Simulation summary

Si(001)-2×1 with adsorbed H on all spectator sites, band of the umbrella of GeH3 bonded to Sn (one mode per cell) at the reacting site after the step Ge2H6(g) → GeH3* + GeH3* (at the two atoms of one dimer (bare Si and bare Sn)), 2.4 nm² supercell by GGA-PBEsol (remark: not checked against measurements; the product may have lower forms) => IIR per cell (E ⊥ surface) 60 km/mol
zincblende ZnS(110) surface with one H2S adsorbed per surface Zn atom and 1/3 of the molecules dissociated to SH + H, band of the wag of SH2 bonded to Zn (mixed with the rock of SH2 bonded to Zn; the lower in wavenumber of 2 such; 2 modes per cell) at the reacting site before the step S-H* + HfCl4 → S-HfCl3* + HCl, 1.2 nm² supercell by r²SCAN+rVV10 (remark: not checked against measurements) => IIR per cell (E ⊥ surface) 7.5 km/mol
β-Si3N4(0001) covered with NH2 (6.0 nm⁻²) and NH (6.0 nm⁻²), band of the Si-N stretch of NH2 bonded to Si (mixed with the motion of the slab's own bonds; the lower in wavenumber of 2 such; one mode per cell) at the reacting site after the step N-H* + Hf(NMe2)4 → N-Hf(NMe2)3* + HNMe2, 1.5 nm² supercell by GGA-PBEsol (remark: not checked against measurements; the product may have lower forms; less sure, as it couples to atoms that were held) => IIR per cell (E ⊥ surface) 14 km/mol
(101) surface of α-cristobalite SiO2 with 4.9 Q³ silanols/nm², band of the bend of OH bonded to Hf and Zr (the higher in wavenumber of 2 such; one mode per cell) at the reacting site after the step Hf-O-H* + ZrCl4 → Hf-O-ZrCl3* + HCl (earlier: HfCl4 binds at O-H and loses Cl as HCl, then H2O replaces the grafted group's Cl with OH, releasing HCl (three times)), 1.6 nm² supercell by GGA-PBEsol (remark: not checked against measurements; the product may have lower forms) => IIR per cell (E ⊥ surface) 61 km/mol
amorphous HfO2 with 6.7 OH per nm², band of the bend of OH bonded to two Hf (the 2nd highest in wavenumber of 5 such; one mode per cell) at the reacting site before the step O-HfCl3* + H2O → O-HfCl2(OH)* + HCl (earlier: HfCl4 binds at O-H and loses Cl as HCl), 1.2 nm² cell by r²SCAN+rVV10 (remark: not checked against measurements; one small patch, and a learned potential made the glass) => IIR per cell (E ⊥ surface) 0.1 km/mol
bare Mo(110) surface, band of the C-H stretch of CH2 bonded to three Mo (the lower in wavenumber of 2 such; one mode per cell) at the reacting site after the step Me* → CH2* + H* (earlier: Me is adsorbed alone), 1.1 nm² supercell by r²SCAN+rVV10 (remark: not checked against measurements; the product may have lower forms) => IIR per cell (E ⊥ surface) 0.3 km/mol
hydroxyl-covered wurtzite-type ZnO(0001) with 5.6 bridged OH groups per nm², band of the bend of OH bonded to Zn (one mode per cell) at the reacting site after the step O-H* + HfCl4 → O-HfCl3* + HCl, 1.1 nm² supercell by r²SCAN+rVV10 (remark: not checked against measurements; the slab has an unscreened polarization field; the product may have lower forms) => IIR per cell (E ⊥ surface) 7.0 km/mol
H:Si0.5Ge0.5(100)-2×1 with both atoms of every dimer singly H-terminated, band of the symmetric Hf-N stretch of N bonded to two C and Hf (mixed with the rock of CH3 bonded to N; symmetric N-C stretch of CH3 bonded to N; one mode per cell) at the reacting site after the step Si-H* + Hf(NMe2)4 → Si-Hf(NMe2)3* + HNMe2, 1.2 nm² supercell by GGA-PBEsol (remark: not checked against measurements; one random arrangement of the alloy; the product may have lower forms) => IIR per cell (E ⊥ surface) 2.8 km/mol
uncovered GaN(10-10), band of the antisymmetric Ga-N stretch of N bonded to three Ga and Mo (the 3rd highest in wavenumber of 3 such; one mode per cell) at the reacting site after the step MoO2Cl2 → MoO2Cl* + Cl*, 1.0 nm² supercell by GGA-PBEsol (remark: not checked against measurements; the product may have lower forms; rough, from few k-points) => IR band intensity per simulation cell (sum over both field directions parallel to the surface) 540 km/mol
bare W(110), band of the Mo-Cl stretch of Cl bonded to Mo and W (one mode per cell) at the reacting site after the step MoCl4* → MoCl3* + Cl* (earlier: MoCl5 dissociates at its bond to Cl), 1.1 nm² cell by rev-vdW-DF2 (remark: not checked against measurements; the product may have lower forms) => IIR per cell (E ⊥ surface) 2.0 km/mol
hydroxylated hexagonal La2O3(0001), with 10.0 OH per nm², band of the bend of OH bonded to Hf and two La (the 4th highest in wavenumber of 4 such; one mode per cell) at the reacting site after the step O-HfCl3* + H2O → O-HfCl2(OH)* + HCl (earlier: HfCl4 binds at O-H and loses Cl as HCl), 1.2 nm² cell by r²SCAN+rVV10 (remark: not checked against measurements; one of several forms of this termination; the product may have lower forms; less sure, as it couples to atoms that were held) => IIR per cell (E ⊥ surface) 4.9 km/mol
AlN(10-10) fully covered with Al–NH2 and N–H groups (one adsorbate per top-layer Al or N), band of the antisymmetric Al-N stretch of N bonded to three Al and Hf (3 modes per cell) at the reacting site after the step N-H* + N-Hf(NH2)3* → (N)2Hf(NH2)2* + NH3 (earlier: HfCl4 binds at N-H and loses Cl as HCl, then NH3 replaces the grafted group's Cl with NH2, releasing HCl (three times)), 0.9 nm² supercell by r²SCAN+rVV10 (remark: not checked against measurements; the product may have lower forms) => IIR per cell (E ⊥ surface) 150 km/mol
(0001) face of 4H-SiC with each surface silicon capped by a single OH group, band of the Si-O stretch of OH bonded to Si (the higher in wavenumber of 2 such; one mode per cell) at the reacting site before the step O-H* + HfCl4 → O-HfCl3* + HCl, 1.0 nm² supercell by rev-vdW-DF2 (remark: not checked against measurements; an idealized termination) => IIR per cell (E ⊥ surface) 320 km/mol
clean a-InGaZnO4, band of the antisymmetric C-H stretch of CH3 bonded to Al (4 modes per cell) at the reacting site before the step AlMe2* → AlMe* + Me* (earlier: AlMe3 monomer dissociates at its bond to Me), 1.2 nm² supercell by r²SCAN+rVV10 (remark: not checked against measurements; one small patch, and a learned potential made the glass) => IIR per cell (E ⊥ surface) 12 km/mol
bare Cu(111) surface, band of the antisymmetric N-C stretch of CH3 bonded to N (mixed with the rock of CH3 bonded to N; the higher in wavenumber of 2 such; one mode per cell) at the reacting site after the step SiMe3(NMe2) → SiMe3* + NMe2*, 0.9 nm² supercell by r²SCAN+rVV10 (remark: not checked against measurements; the product may have lower forms) => IIR per cell (E ⊥ surface) 0.0 km/mol
clean Ge(001)-(2×1) surface, band of the Ge-H stretch of GeH bonded to three Ge (one mode per cell) at the reacting site after the step GeH4(g) → GeH3* + H* (at the two atoms of one dimer (bare Ge and bare Ge)), 2.6 nm² supercell by GGA-PBEsol (remark: not checked against measurements; the product may have lower forms) => IIR per cell (E ⊥ surface) 17 km/mol
bare Au(111), band of the rock of CH3 bonded to N (mixed with the antisymmetric N-C stretch of CH3 bonded to N; the 4th highest in wavenumber of 4 such; one mode per cell) at the reacting site after the step SiMe3(NMe2) → SiMe3* + NMe2*, 1.2 nm² cell by rev-vdW-DF2 (remark: not checked against measurements; the real surface's full reconstruction is left out; the product may have lower forms) => IIR per cell (E ⊥ surface) 0.0 km/mol
hydroxylated alpha-Al2O3 (1-102) carrying 4.1 × 10¹⁴ terminal and 4.1 × 10¹⁴ bridging OH per cm², band of the O-H stretch of weakly hydrogen-bonded OH bonded to Al (one mode per cell) at the reacting site after the step O-H* + HfCl4 → O-HfCl3* + HCl, 1.2 nm² supercell by rev-vdW-DF2 (remark: not checked against measurements; the product may have lower forms) => IIR per cell (E ⊥ surface) 12 km/mol
Ru(0001), with a quarter layer of O in hcp hollows (2×2), band of the symmetric Ru-O stretch of O bonded to Mo and two Ru (one mode per cell) at the reacting site after the step MoO2Cl2 → MoO2Cl* + Cl*, 1.0 nm² cell by GGA-PBEsol (remark: not checked against measurements; the product may have lower forms) => IIR per cell (E ⊥ surface) 2.5 km/mol
bare Rh(111) surface, band of the antisymmetric Ti-Cl stretch of Cl bonded to Rh and Ti (one mode per cell) at the reacting site after the step TiCl4 → TiCl3* + Cl*, 1.0 nm² supercell by r²SCAN+rVV10 (remark: not checked against measurements; the product may have lower forms) => IIR per cell (E ⊥ surface) 0.6 km/mol
uncovered TiN(100), band of the Mo-O stretch of O bonded to Mo and Ti (mixed with the Ti-O stretch of O bonded to Mo and Ti; the lower in wavenumber of 2 such; one mode per cell) at the reacting site after the step MoO2Cl2 → MoO2Cl* + Cl*, 1.2 nm² supercell by rev-vdW-DF2 (remark: not checked against measurements; the product may have lower forms) => IIR per cell (E ⊥ surface) 9.7 km/mol
bare Ir(111) surface, band of the antisymmetric deformation of CH3 bonded to N (mixed with the umbrella of CH3 bonded to N; the higher in wavenumber of 2 such; 16 modes per cell) at the reacting site after the step Ti(NMe2)4 → Ti(NMe2)3* + NMe2*, 1.0 nm² supercell by GGA-PBEsol (remark: not checked against measurements; the product may have lower forms) => IIR per cell (E ⊥ surface) 14 km/mol
hydroxylated bixbyite Y2O3(111), with 3.1 bridging OH per nm², band of the rock of CH3 bonded to Si (mixed with the antisymmetric Si-C stretch of CH3 bonded to Si; the 2nd highest in wavenumber of 3 such; 2 modes per cell) at the reacting site after the step O-H* + SiMe3(NMe2) → O-SiMe3* + HNMe2, 1.9 nm² cell by rev-vdW-DF2 (remark: not checked against measurements; the product may have lower forms) => IIR per cell (E ⊥ surface) 6.1 km/mol
clean β-Ga2O3(010) surface, band of the Si-O stretch of O bonded to two Ga and Si (one mode per cell) at the reacting site after the step SiMe3(NMe2) → SiMe3* + NMe2*, 1.4 nm² supercell by GGA-PBEsol (remark: not checked against measurements; the product may have lower forms; rough, from few k-points) => IR band intensity per simulation cell (sum over both field directions parallel to the surface) 71 km/mol